DFT results

zirconium ruthenium oxide (ZrRu₂O₆) (Pbcn, orthorhombic) / r²SCAN / formation energy from the elements: -1.9 eV atom⁻¹
iridium vanadium oxide (IrV₂O₆) (P4₂/mnm, tetragonal) / r²SCAN / formation energy from the elements: -2.1 eV atom⁻¹
Ni2ScNbO6 (Pc) / r2SCAN+U / formation energy from the elements: -2.5 eV atom⁻¹
CaSn(CO₃)₂ (P2₁, monoclinic) / r²SCAN / formation energy from the elements: -1.9 eV atom⁻¹